Calculated properties

1. monoclinic Nb₆C₅ (C2/m): GGA-PBE density of states within about 0.4 eV of the Fermi level 0.353 states/eV per atom
2. ZrTiAs2 (P3m1), P3m1 order with 23% unlike pairs: GGA-PBE density of states within about 0.4 eV of the Fermi level 0.430 states/eV per atom
3. ZrMo5N6 (C2/m), +1.6% biaxial strain in the (001) plane, other dimensions held: r²SCAN density of states within about 0.4 eV of the Fermi level 0.391 states/eV per atom, energy relative to the unstrained cell 11.20 meV/atom, mean in-plane stress, positive in tension 10.74 GPa
4. Zr2TiSnS8 (P2/m), +1.5% uniaxial strain along [100]: rSCAN density of states within about 0.4 eV of the Fermi level 0.086 states/eV per atom